* gaseous WOCl4(SMe2), name: tetrachloro(dimethyl sulfide)oxotungsten: binary-encounter-Bethe (BEB) theory on G0W0 levels//ωB97X-D3(BJ) (remark: not checked against measurements) electron-impact ionization rate coefficient (Maxwellian electrons, kT = 2 eV) 6e-16 m³/s, electron-impact ionization rate coefficient (Maxwellian electrons, kT = 3 eV) 5.5e-15 m³/s, electron-impact ionization rate coefficient (Maxwellian electrons, kT = 5 eV) 3.9e-14 m³/s, electron-impact ionization rate coefficient (Maxwellian electrons, kT = 10 eV) 2.1e-13 m³/s
* amorphous Ga-Zn-O with Ga:Zn = 1:5, Zn atom (bonded to 4 O and 1 H; to 4 O without the defect; 1.80 Å from the defect) at interstitial H (charge -1; as H on metal; nearest metals Zn at 1.6 Å, Zn at 1.8 Å, Zn at 3.0 Å, Zn at 3.0 Å and Zn at 3.2 Å): HSE06 on r2SCAN geometries (remark: such values missed their lab check; a learned potential made the glass; usually not the lowest form at this charge) quadrupole coupling C_Q of ⁶⁷Zn 13.2 MHz
* CH₃I* → CH₃* + I* on the Al-terminated Ni₂Al₃(101̄1) surface: harmonic transition-state theory on rev-vdW-DF2 (remark: this method missed its lab check on barriers) log10 of the forward rate constant in s⁻¹ (200 °C) 9.7, log10 of the forward rate constant in s⁻¹ (300 °C) 10.2, log10 of the forward rate constant in s⁻¹ (400 °C) 10.6, log10 of the backward rate constant in s⁻¹ (300 °C, per site at unit coverages) -10.4, log10 of the reaction probability per collision from the gas (300 °C) 0.0
* aqueous oxidation of the Si-Si bond of Si(OH)-Si at a corner of a ten-atom cage cut from silicon and capped with H, as on a (111) face (a cluster model of silicon) by peracetic acid with HF, 3 further explicit waters, etchant at 1 mol/L, its parts already together, multistep oxidation: r2SCAN-D4/SMD//B3LYP-D4 (remark: this method missed its lab check) Gibbs energy of the reactant complex relative to the separated reactants (25 °C) 13.6 kJ/mol, Gibbs energy of the first transition state relative to the separated reactants (Si-O forms and 2 H transfers, 25 °C) 67.3 kJ/mol, Gibbs energy of the intermediate relative to the separated reactants (adduct, 25 °C) 57.6 kJ/mol, Gibbs energy of the second transition state relative to the separated reactants (Si-O forms, Si-Si breaks and O-O breaks, 25 °C) 49.5 kJ/mol, Gibbs energy of the product complex relative to the separated reactants (25 °C) -471.8 kJ/mol
* La-doped polar orthorhombic ZrO₂ (Pca2₁) with La on 6.25% of cation sites and charge-compensating vacancies on 1.56% of O sites, (001) film at -3% biaxial strain, one quasi-random Zr30La2O63 cell, uniform polarization reversal with the polar and spacer layers swapping roles: DFT-r2SCAN (remark: not checked against measurements) switching barrier 48.0 meV per formula unit, energy of the reversed state relative to the start, with the dopants left in place 42.6 meV per formula unit, spontaneous polarization (half the charge switched along c) 51.5 μC/cm²
* Si vacancy plus 2 H atoms near the interface of Si₄O₅N₂ on an Si(001) substrate, 1.0 Å into the Si from interface 1: DFT-HSE06 (remark: one site in one model) net spin moment (charge state 0) 0.00 μB
* zinc-blende ZnS (F-43m), Au on Zn's site, in its lowest form at each charge: DFT-HSE06 (remark: not checked against measurements) lowest principal value of the elastic dipole (positive if it expands the crystal) (charge 0) -0.3 eV, middle principal value of the elastic dipole (positive if it expands the crystal) (charge 0) 3.1 eV, highest principal value of the elastic dipole (positive if it expands the crystal) (charge 0) 4.6 eV
* monoclinic ZrO₂, (Si(Zr) + Si(Zr)) complex, charge -1, spin 1/2, about C1 symmetry, nucleus: Si with 4 O at 1.64 to 1.67 Å, part of the defect, 5.87 Å from the atom with the most spin: r2SCAN on HSE06 geometries (remark: this charge is never the stable one) net spin on the atom (in its Voronoi cell) 0.000 electrons